At the rev-vdW-DF2 level, the reaction Rh(C2H4)2(acac)* → Rh(C2H4)(acac)* + C2H4* on Rh(211) precovered with 7.3 CO per nm² (1.78 nm² cell, acac: acetylacetonate) (remark: the barrier may be far too high, as the path may not begin at the reactant's lowest pose; a lower path may have been missed; DFT didn't follow the whole path) shows a length of the breaking Rh-C bond in the transition state of 3.02 Å, a magnitude of the imaginary frequency at the transition state in the rigid-slab approximation of 55 cm-1, a q$_{ads}$(TS), net Bader charge of 0.22 e and a zero-point energy correction to the forward activation energy of -0.07 eV.